A neutral Ta-on-W antisite (site 1 of 3) in TaW5 [C2/m] (36-atom cell) was studied in r2SCAN, where its DOS within ~0.4 eV of E_F equals 0.373 states/eV per atom.